{"compound": "MgLa2TiO6", "space_group": "P21/c", "system": "-3% biaxial strain in the (001) plane", "method": "DFT (PBE)", "elastic strain energy [meV atom⁻¹]": 19.84, "average in-plane normal stress (+ tensile, − compressive) [GPa]": -8.527}